DFT results

Calculations on SiF3–OHf(OH)3 in an aqueous environment (unreacted, with the bond to be attacked shown as a dash) with B3LYP-D4/C-PCM yield a r(Si–O_leaving) of 1.564 Å.

With B3LYP-D4/C-PCM, we obtain for the third intermediate in the aqueous cleavage of the Si-O bond of Si(OH)F2-OH by water (helped by H3PO4) (3 further explicit waters, etchant at 1 mol/L, associative path; at this point: adduct) a r(Si–O_leaving) of 1.838 Å.

With B3LYP-D4/C-PCM, we obtain for the third transition state in the aqueous cleavage of the Si-O bond of Si(OH)F2-OSiH3 (a cluster model of SiO2) by H3PO4 (6 further explicit waters, etchant at 1 mol/L, associative path; at this point: Si-O breaks) a r(Si–O_leaving) of 2.228 Å and an imaginary frequency magnitude of 135 cm-1.